Computed values

PET-OMAD-S (machine-learned potential) gives In₂BSb₃ (I4̄m2, no. 119) a compression modulus of 55 GPa.
PET-MAD-S 1.6 (machine-learned potential) predicts that Ca₂CdZnSe₂S₂ (C2, no. 5) has a compression modulus of 47 GPa.
DFT (PBEsol) gives NbTa₂C₂ (R3̄m, no. 166) a compression modulus of 280 GPa.
DFT (PBEsol) gives InYScAl (F4̄3m, no. 216) a compression modulus of 71 GPa.